TiMn7Ca7SrO24 (space group R3m) / r2SCAN+U / N_V (300 K) 1.7e+20 cm^-3 / energy separation to the next valence band of the same spin 0.00 eV / energy offset to the valence-band maximum of the other spin channel 0.05 eV
Mn2NaRb3O8 (space group P-3m1) / r2SCAN+U / N_V (300 K) 1.7e+20 cm^-3 / energy separation to the next valence band of the same spin 0.03 eV / energy offset to the valence-band maximum of the other spin channel 1.49 eV